Computed values

r2SCAN+rVV10 gives perovskite SrTiO3 with 1 Ti substituting for Sr and 1 Sr vacancy per 8 formula units (most stable of the configurations tested, unstressed) (remark: not checked against measurements) an energy relative to 0.75 perovskite SrTiO3 + 0.375 rutile TiO2 of 335.6 meV per formula unit.